Calculated properties

r2SCAN+rVV10 gives a substrate-free TiO$_{2}$ film (tetragonal rutile, P42/mnm) with (101) orientation and 6 layers of cations (2×1 slab model with a 50 Å² cross section, 5 H$_{2}$O added to each of its two faces) (remark: not checked against measurements; these methods wrongly put other TiO2 phases below rutile) a total energy minus the energies of bulk rutile (P42/mnm) and isolated H$_{2}$O at 0 K of -142.0 meV per cation.